When TiNbSnC (P-3m1, No. 164) is calculated with optB88-vdW, the density of states within about 0.2 eV of the Fermi level is 0.530 states/eV per atom.
When Zr2SnS2Se4 (P3m1) is calculated with LDA, the volume is 23 Å³ per atom.